- hydroxylated (101) face of α-cristobalite SiO₂ with 4.9 OH nm⁻² present as single silanols, band of the Si-O stretch of O bonded to Hf and Si (mixed with the Hf-O stretch of O bonded to Hf and Si; one mode per cell) at the reacting site before the step O-HfBr3* + H2O → O-HfBr2(OH)* + HBr (earlier: HfBr4 binds at O-H and loses Br as HBr), 1.6 nm² cell: r2SCAN+rVV10 (remark: not checked against measurements) out-of-plane IR intensity per cell 390 km/mol
- β-Si₃N₄(0001) surface terminated with 6.0 NH₂ and 6.0 NH per nm², band of the Mo-N stretch of N bonded to Mo and Si (mixed with the Si-N stretch of N bonded to Mo and Si; twist of NH2 bonded to two Si; one mode per cell) at the reacting site before the step N-MoF5* + N2H4 → N-MoF4(NHNH2)* + HF (earlier: MoF6 binds at N-H and loses F as HF; one surface proton had also moved), 1.5 nm² cell: PBEsol (remark: not checked against measurements) out-of-plane IR intensity per cell 220 km/mol